First-principles data

- In2Sc3P4N [Cm, #8]: HSE12s (remark: doubtful: it includes the strain energy of another functional's geometry) excess enthalpy over a mechanical mixture of C2/m In2Sc3N5 and C2/m In2Sc3P5 95.36 meV per atom
- GeTe2 [I4/mcm]: GGA-PBEsol average volume per atom 26.7 Å³/atom